First-principles data

Formula	Symmetry	Case	Theory	Remark	Result
La6IrSn2	P-62m, No. 189	(10-10)-oriented surface, 22.0 Å slab	vdW-DF-cx	-	density of states within about 0.2 eV of the Fermi energy 1.091 states/eV per atom
Cs2AgCuBr6	I4/mmm, No. 139	-	r2SCAN	-	lattice parameter along the a axis 7.501 Å; c-axis lattice parameter 11.39 Å; ρ 4.750 g cm⁻³; mean NN distance 2.706 Å; mean nearest-neighbour distance of Br 2.436 Å
NaSr2LaS4	P2/m	neutral S vacancy (next to 1 La, 2 Na and 3 Sr), 32-atom cell	r2SCAN	-	average displacement of first-nearest-neighbor atoms away from the defect site 0.128 Å; max. displacement of host atoms 0.195 Å
rock salt GaN	Fm-3m, No. 225	Na_Ga defect, sublattice concentration 1/27	r²SCAN+D3(BJ)-ATM+SOC	-	substitutional energy 2.29 eV
Nb8Pd	-	slab cut parallel to the (001) plane, approximately 14 Å thick, {110} in cubic notation, with tantalum replacing the outermost niobium	MS-B86bl	-	density of states within about 0.2 eV of the Fermi energy 1.016 states/eV per atom
TlCNS	Pbcm	(010) surface, 10.0 Å film	TM	-	CBM depth below vacuum 3.40 eV
Zr5Ga4	P6_3/mcm, No. 193	-	r²SCAN-L	-	density of states within about 0.4 eV of the Fermi energy 0.903 states/eV per atom
AuNiBi2	P-3m1, No. 164	(10-10)-oriented surface, 7.5 Å slab	vdW-DF3-opt1	doubtful: it includes the strain energy of another functional's geometry	surface formation energy 0.71 J/m²
Pb3SSeTe	C2/m, No. 12	(110)-oriented surface, 12.4 Å slab	r2SCAN	-	CBM depth below vacuum 3.54 eV
Ag2Zn8Ga	C2/m	(100) surface, 20.1 Å film	r2SCAN	doubtful	density of states within about 0.2 eV of the Fermi energy 0.265 states/eV per atom
La2Rh3Ge	P6_3/mmc, No. 194	(10-10)-oriented surface, 9.7 Å slab	PBEsol	-	E_vac − EF 2.98 eV
Nb2W	I4/mmm	(001) surface, 19.4 Å film	r²SCAN+SOC	-	surface formation energy 2.61 J/m²